According to HSE06 hybrid DFT, Sr4Sn12GeO15 (space group P3) has a density of 5.42 g/cm³ and an energy above competing phases of 217 meV/atom.